DFT results

We ran HISS on Ca3ZrPd4(110) in P4/mmm (7.2 Å thick layer) (remark: doubtful) and found that its density of states within about 0.2 eV of the Fermi energy is 0.415 states/eV per atom.

We ran DFT (r2SCAN) on Fr2WOCl5 in I4mm and found that its density of states within about 0.2 eV of the Fermi energy is 0.517 states/eV per atom.

When the (001) surface of AgCu in P21/m (17.9 Å film) is calculated with DFT (r2SCAN), the density of states within about 0.2 eV of the Fermi energy is 0.267 states/eV per atom.

When Mg3WRh4(100) in I4/mmm (10.9 Å thick layer) is calculated with r2SCAN+D3(BJ)-ATM, the density of states within about 0.2 eV of the Fermi energy is 0.436 states/eV per atom.

We ran HISS on Hf2FeIn(110) in P4/mmm (4.3 Å thick layer) and found that its density of states within about 0.2 eV of the Fermi energy is 0.598 states/eV per atom.

We ran DFT-PBEsol on Nb3In(110) in P4/mmm (7.2 Å thick layer) and found that its density of states within about 0.2 eV of the Fermi energy is 1.091 states/eV per atom.

We ran r2SCAN+SOC on Heusler TiPd2Al in Fm-3m and found that its density of states within about 0.2 eV of the Fermi energy is 0.795 states/eV per atom and its Fermi velocity averaged over the Fermi surface is 3.224 10⁵ m/s.

We ran hybrid DFT (HSE06) on Ti5Nb2(001) in C2/c (10.7 Å thick layer) (remark: doubtful: the cells may differ in a second way, such as a distortion that only some of them made, so their differences needn't come from the stated change) and found that its density of states within about 0.2 eV of the Fermi energy is 0.771 states/eV per atom.

We ran DFT-PBEsol on CuHgO2(010) in C2/m (7.5 Å thick layer) and found that its density of states within about 0.2 eV of the Fermi energy is 0.367 states/eV per atom, its spin polarization near the Fermi level is 49.58 % and its largest local spin magnetic moment μ_spin is 0.301 μB.

We ran HSE12s on TaIrSi(001) in Pnma (7.3 Å thick layer) and found that its density of states within about 0.2 eV of the Fermi energy is 0.463 states/eV per atom.

When the (10-10) surface of YNi2In in P63/mmc (11.3 Å film) is calculated with DFT (LDA), the density of states within about 0.2 eV of the Fermi energy is 0.707 states/eV per atom.

We ran HISS on Rh2Ge(100) in Pnma (10.8 Å thick layer) and found that its density of states within about 0.2 eV of the Fermi energy is 0.434 states/eV per atom.

We ran v2-sregTM on a (100) film of Ta4Co5 (about 12 Å thick ({110} on the underlying cubic axes)) and found that its density of states within about 0.2 eV of the Fermi energy is 0.974 states/eV per atom.

When the (11-20) surface of PtBi2Se in R-3m (7.9 Å film) is calculated with DFT-PBEsol, the density of states within about 0.2 eV of the Fermi energy is 0.500 states/eV per atom.

When TiTaNbMo6(100) in Fmm2 (9.1 Å thick layer) is calculated with DFT (r2SCAN) (remark: doubtful), the density of states within about 0.2 eV of the Fermi energy is 0.896 states/eV per atom.

We ran DFT (r2SCAN) on Ti4SnC2Se(11-20) in P-6m2 (6.4 Å thick layer) and found that its density of states within about 0.2 eV of the Fermi energy is 0.616 states/eV per atom.

When a (110) slab of Ba2SrZn (thickness ~8 Å, La replacing the outermost Ba atoms) is calculated with DFT-PBEsol, the density of states within about 0.2 eV of the Fermi energy is 1.399 states/eV per atom.

When Ga5Al7(100) in C2/m (13.1 Å thick layer) is calculated with OFR2 (remark: doubtful), the density of states within about 0.2 eV of the Fermi energy is 0.360 states/eV per atom.

We ran DFT (r2SCAN) on Mo2Rh2Pt5 in C2/m and found that its density of states within about 0.2 eV of the Fermi energy is 0.827 states/eV per atom.

When the (001) surface of HfPd2Au6 in C2/m (12.3 Å film) is calculated with DFT (r2SCAN), the density of states within about 0.2 eV of the Fermi energy is 0.360 states/eV per atom.

We ran DFT (r2SCAN) on Pu2Pd2In(100) in P4/mbm (11.1 Å thick layer) (remark: not the ground state) and found that its density of states within about 0.2 eV of the Fermi energy is 1.425 states/eV per atom, its spin polarization near the Fermi level is 60.25 % and its largest local spin magnetic moment μ_spin is 5.467 μB.

When TiNb2CN2(110) in I4/mmm (4.3 Å thick layer) is calculated with HISS (remark: doubtful), the density of states within about 0.2 eV of the Fermi energy is 0.322 states/eV per atom.

When ScTiSi(001) in P4/nmm (14.3 Å thick layer) is calculated with r2SCAN+rVV10, the density of states within about 0.2 eV of the Fermi energy is 0.768 states/eV per atom.

We ran hybrid DFT (HSE06) on Zr2Se in P63/mmc and found that its density of states within about 0.2 eV of the Fermi energy is 0.414 states/eV per atom.